## Br₆ScSnTl in P312, trigonal
DFT-r2SCAN results
calculated smallest direct gap: 2.818 eV